- Cu₆ZnGa₂ (C2/m): DFT (r2SCAN) minimum Cu–Ga interatomic distance 2.50 Å, minimum Cu–Zn interatomic distance 2.56 Å
- LiZnRhF₆ (P4₂nm): r2SCAN shifted to the HSE06 gap direct optical absorption onset E_onset at 1 μm⁻¹ 4.54 eV, calculated onset–gap separation (E_onset − E_gap) 0.22 eV, direct optical absorption onset E_onset at 10 μm⁻¹ 4.81 eV, optical absorption coefficient for vertical transitions at a wavelength of 589 nm 0.00 per μm, ideal solar cell efficiency for a 0.5 μm thick absorber with direct absorption only 0.0 %
- CaCoC₂ (Amm2): DFT (r2SCAN) number of 3d electrons per cobalt atom in filled states 7.8, mean energy of the filled cobalt 3d states measured from the Fermi level -2.06 eV, number of 2p electrons per carbon atom in filled states 3.5, mean energy of the filled carbon 2p states measured from the Fermi level -4.80 eV
- Hf₂TiPt₄Sb₄ (I4̄2m): DFT (r2SCAN) minimum Ti–Pt interatomic distance 2.59 Å, minimum Pt–Sb interatomic distance 2.69 Å, minimum Hf–Pt interatomic distance 2.70 Å
- SrAg₆In₄ (P6̄): DFT (r2SCAN) minimum Ag–In interatomic distance 2.79 Å, d_NN(Ag–Ag) 2.88 Å, minimum Sr–Ag interatomic distance 3.48 Å
- CaV₂(PO₄)₂ (C2/c): hybrid DFT (HSE06) size of the largest magnetic moment inside any vanadium atomic sphere 2.25 μB
- half-Heusler ZrRhBi: DFT (r2SCAN) minimum Rh–Bi interatomic distance 2.77 Å, minimum Zr–Rh interatomic distance 2.77 Å
- La₂PdSn₂ (C2/m): DFT (r2SCAN) average Bader charge of La 1.42 e, average Bader charge of Pd -1.06 e, average Bader charge of Sn -0.89 e